Simulation summary

tetragonal PaLaO4 (P4/mmm, #123), temperature: 300 | DFT-r2SCAN | lattice thermal conductivity along c at 300 K by the Boltzmann equation in r2SCAN 3.60 W/(m K)
HfTa3O6 (R-3), temperature: 300 | Boltzmann equation in r2SCAN | mean lattice thermal conductivity at 300 K by the Boltzmann equation in r2SCAN 13.06 W/(m K) | lattice thermal conductivity in its worst direction at 300 K by the Boltzmann equation in r2SCAN 12.35 W/(m K) | ratio of the best direction's lattice thermal conductivity to the worst's at 300 K by the Boltzmann equation in r2SCAN 1.17 | mean width of the phonons, as a share of their frequency, at 300 K by the Boltzmann equation in r2SCAN 0.88 % | share of the lattice thermal conductivity that is tunnelling between modes at 300 K by the Boltzmann equation in r2SCAN 1.46 %
LN-type zinc tin trioxide | DFT-HSE06 | calculated band gap 3.20 eV [observed: band gap 3.4 eV]
trigonal Al2Zn2SrGe2 (P-3m1, #164) | DFT-r2SCAN | density 4.48 g/cm³ | energy above competing phases 152 meV/atom | cohesive energy 3.02 eV/atom | states at Fermi level 0.19 per eV per atom
tetragonal Ni8Co (I4/mmm, #139) | DFT-r2SCAN | largest atomic moment 2.08 μB | magnetisation 0.97 T | size of the spin polarisation at Fermi level 68 % | lead of parallel spins over the best other order 69 meV per magnetic atom
monoclinic TiSeS2 (P21/m, #11) | rev-vdW-DF2 | net magnetic moment 0.00 μB per atom
sulvanite-type copper vanadium selenide, temperature: 300, bands: hse06, carriers: electrons, doping: 19 | perturbation theory (r2SCAN) | electronic permittivity, as AMSET was given it 7.7
orthorhombic Al2RuTiSi2 (F222, #22) | DFT-r2SCAN | formation energy -0.48 eV per atom
rhombohedral GaCu2O4 (R-3m, #166), (0001)-oriented surface | DFT-r2SCAN | surface energy 0.70 J/m²
tetragonal BiSnPt2HfSc (P-4m2, #115) | DFT-r2SCAN | bulk modulus 127 GPa
trigonal AlIn2O2 (P-3m1, #164) | DFT-r2SCAN | width of the hyperbolic range of photon energy 2.07 eV | chroma C* 1 | lightness L* 86 | redness a* -1 | yellowness b* 0.0 | least plasma energy over polarisations 2.53 eV
hexagonal Sc4Nd3CaTe8 (P63mc, #186), (10-11)-oriented surface | DFT-r2SCAN | surface energy 0.68 J/m²
triclinic copper(II) titanate (P-1, #2) | HSEsol | volume 10.2 Å³ per atom
hexagonal ScAgTe2 (P63mc, #186), temperature: 900, bands: hse06, carriers: electrons, doping: 19 | phonons at Γ and the response to a field (r2SCAN) | static permittivity, as AMSET was given it 17.9 | polar phonon's effective energy 26 meV
CuGa2AsSe2 (I-4m2) | DFT-r2SCAN | formation energy -0.52 eV per atom
tetragonal Ti10Co2N5I3 (P-4m2, #115) | DFT-r2SCAN (remark: the magnetic order is undecided) | largest atomic moment 1.64 μB | magnetisation 0.04 T | size of the spin polarisation at Fermi level 22 % | lead of parallel spins over the best other order 0.0 meV per magnetic atom
monoclinic nickel(II) bromate (P21, #4) | r2SCAN+U | bulk modulus 31 GPa
monoclinic GaNi2RbO6 (C2/m, #12) | r2SCAN+U | formation energy -1.35 eV per atom
orthorhombic GaPtCa (Pnma, #62) | r2SCAN, with independent particles | film's extinction coefficient k at 365 nm 2.47 | film's refractive index n at 365 nm 1.89
trigonal SnHgSe2 (P3m1, #156) | r2SCAN+rVV10 | net magnetic moment 0.00 μB per atom
tetragonal Al3Ir2 (I4/mmm, #139) | vdW-DF-cx | formation energy -0.75 eV per atom
tetragonal InNb4Zr3 (P4/mmm, #123) | r2SCAN+rVV10 | net magnetic moment 0.00 μB per atom
monoclinic SnGeSeS (P21/m, #11) | evGW0 | calculated band gap 1.51 eV
orthorhombic GeAsP (Pbam, #55) | DFT-HSE06 | calculated band gap 1.96 eV
rhombohedral Mo7WO24 (R3, #146) | a switching path (energies and Berry phases in r2SCAN+U) | ideal switching field 15.9 MV/cm
tetragonal BeRe2B2 (P4/mbm, #127) | DFT-r2SCAN | root-mean-square Fermi velocity 5.23 10⁵ m/s | plasma frequency along a 2.75 eV | plasma frequency along b 2.75 eV | plasma frequency along c 4.07 eV
defect chalcopyrite CdAl2Te4 (I-4) | DFT-HSE06 | calculated band gap 2.58 eV
delafossite copper(I) gallium oxide, temperature: 300 | r2SCAN+U | lattice thermal conductivity in its best direction at 300 K by the Boltzmann equation in r2SCAN+U 39.97 W/(m K) | mean lattice thermal conductivity with one isotope of each element at 300 K by the Boltzmann equation in r2SCAN+U 29.45 W/(m K) | share of the heat-carrying phonons' scattering that is by four-phonon collisions at 300 K by the Boltzmann equation in r2SCAN+U 14.5 % | free path beyond which half of the heat is carried at 300 K by the Boltzmann equation in r2SCAN+U 117.5 nm | lattice thermal conductivity along a at 300 K by the Boltzmann equation in r2SCAN+U 23.45 W/(m K) | lattice thermal conductivity along b at 300 K by the Boltzmann equation in r2SCAN+U 23.45 W/(m K)
tetragonal TcMo2Ge (P42/mmc, #131) | DFT-PBEsol | shear modulus 112 GPa | Young's modulus 295 GPa
orthorhombic TiMnO4 (Pmc21, #26) | r2SCAN+U, with HSE06's ε∞ | static dielectric constant 24.8
orthorhombic InScAg2S4 (Imma, #74) | DFT-HSE06 | volume 19.8 Å³ per atom
monoclinic Mn2MgPb2Se3Br4 (C2/m, #12) | r2SCAN+U+rVV10 | formation energy -1.09 eV per atom